KLiO in Cmce was studied in MS2 (remark: doubtful: it includes the strain energy of another functional's geometry), where its enthalpy of formation equals -1.51 eV/atom.